| compound | case | method | remark | smallest-magnitude principal component of A(²⁷Al) [MHz] | principal ²⁷Al hyperfine coupling of second-largest magnitude [MHz] | principal ²⁷Al hyperfine coupling of largest magnitude [MHz] |
|---|---|---|---|---|---|---|
| α-Al2O3 | pair made of the Al vacancy and a F dopant on an O site, charge -1, spin 1/2, about C1 symmetry, nucleus: Al with 6 O at 1.75 to 2.08 Å, 1.94 Å from the atom with the most spin | HSE06 | the isotropic part lacks core polarization | -12.6 | -16.4 | -16.5 |
| wurtzite AlN | pair made of H in an interstitial position and the Al vacancy, charge 0, spin 1, about Cs symmetry, nucleus: Al with 4 N at 1.83 to 1.92 Å, 3.15 Å from the atom with the most spin, mean of 2 alike | HSE06 | the isotropic part lacks core polarization | -3.94 | -4.21 | -4.80 |